Computed values

GaAl4NAs4 [Cm] by r2SCAN+D3(BJ)-ATM -> calculated widest gap near the Fermi level 0.982 eV, calculated gap between filled and empty levels 0.982 eV
Cd8STe7 [Amm2, No. 38], neutral missing Cd atom (V_Cd) (site 1 of 4), 32-atom cell, from the pure elements by r2SCAN (remark: doubtful) -> formation energy 2.92 eV
Ta2Cr2C3 [C2/m, No. 12], (001) face, 9.7 Å film by PBEsol -> magnetic moment 0.14 μB per atom
V2ZnN [R-3m], (11-20) surface, 5.7 Å film by r2SCAN -> work function 3.68 eV
Ga2SSeTe [Cm, No. 8], O dopant on a Se site (O_Se), 1 in 6 by PBEsol -> calculated widest gap near the Fermi level 0.651 eV, calculated gap between filled and empty levels 0.651 eV
Zr3Hf3CN5 [Pmm2, No. 25], As dopant on a N site (As_N) (site 3 of 5), 1 in 10 by r2SCAN -> lattice constant a 3.288 Å, lattice constant b 4.654 Å, lattice constant c 9.943 Å, mean distance from the doped site to its 6 nearest neighbours 2.529 Å, change in volume per atom 5.787 %
CoMo5Nb6 [C2/m, No. 12], neutral missing Mo atom (V_Mo) (site 2 of 3), 24-atom cell, from the pure elements by r2SCAN+rVV10 (remark: doubtful: it includes the strain energy of another functional's geometry) -> formation energy 3.15 eV
ZnAgAu6Sr2 [C2/m, No. 12], neutral missing Au atom (V_Au) (site 2 of 2), 30-atom cell, from the pure elements by r2SCAN -> formation energy 1.00 eV